First-principles data

We ran LAK on r2SCAN geometries on a Ga atom (bonded to 4 O; 3.98 Å from the defect) at an O vacancy (charge 0; the missing O was bonded to 1 In and 2 Ga; nearest metals Ga at 1.8 Å, In at 1.8 Å, Ga at 2.6 Å, Ga at 3.3 Å and Ga at 3.3 Å) in amorphous In-Ga-Zn oxide (In:Ga:Zn = 1:4:1) (remark: such values missed their lab check; a learned potential made the glass) and found that its ⁷¹Ga quadrupolar coupling constant C_Q is 19.0 MHz.
When a Ga atom (bonded to 5 O; 3.19 Å from the defect) at interstitial H (charge -1; as a hydroxyl; nearest metals In at 2.4 Å, In at 2.5 Å, In at 2.5 Å, In at 2.9 Å and Ga at 3.2 Å) in non-crystalline In-Ga oxide of metal composition In:Ga = 2:1 is calculated with r²SCAN (remark: such values missed their lab check; a learned potential made the glass; it may ionize in a larger cell; metals trap two of the electrons, and in HSE06 such forms are almost never as stable as charge +1; includes a lasting rearrangement of the glass), the ⁷¹Ga quadrupolar coupling constant C_Q is -13.4 MHz and the asymmetry parameter η of the electric field gradient tensor is 0.81.
We ran HSE06 on r2SCAN geometries on a Ga atom (with a share of the trapped electrons; neighbours O at 1.85, 1.92 and 1.97 Å; nearest metal Ga at 2.37 Å; 1.68 Å from the defect) at an O vacancy (charge 0; the missing O was bonded to 3 Ga; nearest metals Ga at 1.6 Å, Ga at 1.7 Å, Zn at 3.4 Å, Zn at 3.4 Å and Ga at 3.5 Å) in non-crystalline Ga-Zn oxide of metal composition Ga:Zn = 2:1 (remark: such values missed their lab check; a learned potential made the glass; includes a lasting rearrangement of the glass) and found that its ⁷¹Ga quadrupolar coupling constant C_Q is -28.1 MHz and its asymmetry parameter η of the electric field gradient tensor is 0.06.
We ran HSE06 on r2SCAN geometries on a Ga atom (bonded to 4 O at 1.82 to 1.86 Å) in non-crystalline Ga-Zn oxide of metal composition Ga:Zn = 5:1 (pristine structure from quench run 4) (remark: such values missed their lab check; a learned potential made the glass) and found that its ⁷¹Ga quadrupolar coupling constant C_Q is -13.5 MHz.